Simulation summary

Within r2SCAN+DMFT at 600 K with no U on the anions, CaTi3N4 (space group R-3m) (double counting: following, kelvin: 600, wavelength: 555) is found to have an E_g from paramagnetic DMFT optics of 0.0 eV.
Within r2SCAN+rVV10, Sr3PbS4 (space group No. 139) is found to have an energy separation to the next conduction band at the CBM of 0.30 eV, a minimum splitting between the top two valence bands near the VBM of 1.13 eV, a hole effective mass in the lightest direction of 0.19 m_e, a highest hole effective mass in any crystal direction of 20.51 m_e, a magnitude of the exchange splitting of the valence band edge of 0.00 eV and a splitting between the top two valence bands at the VBM of 1.22 eV.
Within Boltzmann equation in PET-MAD, on a structure that the potential relaxed and DFT didn't, Mg2CdAs2 (space group No. 142) (temperature: 300) is found to have an orientationally averaged κ_ph at room temperature from the BTE with MLIP force constants of 1.10 W/(m·K), a lattice thermal conductivity along the most conductive direction at room temperature from the Boltzmann transport equation with a machine-learned potential of 1.15 W/(m·K), a MLIP-BTE phonon thermal conductivity at room temperature, minimised over all directions of 1.01 W/(m·K), a max/min LTC anisotropy at room temperature (MLIP-BTE) of 1.14, a mean lattice contribution to the thermal conductivity at room temperature with all elements monoisotopic (Boltzmann equation, machine-learnt potential) of 1.11 W/(m·K) and a mean relative phonon linewidth at room temperature (BTE, machine-learning potential) of 2.87 %.
Er3Ru4Al12 (space group No. 194) was studied in r2SCAN, where its formation energy equals -0.72 eV atom⁻¹.
Ti3CdC2 (space group No. 160) was studied in r2SCAN, where its ρ equals 5.81 g/cc, its crystal binding energy relative to isolated atoms equals 5.83 eV atom⁻¹ and its DOS at E_F equals 0.319 per eV per atom.
Within r2SCAN, BaGa4O7 (space group No. 15) is found to have a lattice thermal conductivity along the most conductive direction at room temperature (BTE, r2SCAN) of 6.18 W/(m·K).
In4AsP3 (space group I-42m) (temperature: 300) was studied in Boltzmann equation in r2SCAN+rVV10, where its direction-averaged lattice thermal conductivity κ_L at room temperature from dispersion-corrected r2SCAN equals 39.9 W/(m·K), its κ_lat along the lowest-conductivity axis (T = 300 K, BTE, r²SCAN) equals 39.28 W/(m·K), its κ_L,max/κ_L,min at room temperature (r2SCAN, BTE) equals 1.03, its average phonon linewidth-to-frequency ratio at room temperature from the Boltzmann transport equation with r2SCAN equals 0.62 % and its ratio of coherence conductivity κ_c to total lattice thermal conductivity κ_L at room temperature (BTE with the r2SCAN functional) equals 0.31 %.
Within the static χ⁽²⁾, static, by perturbation theory, ScSb(BO3)2 (space group R-3) is found to have a zero-frequency NLO coefficient d for co-polarized fields, maximized over direction of 0.00 pm/V and a powder d_eff in the static limit of 0.00 pm/V.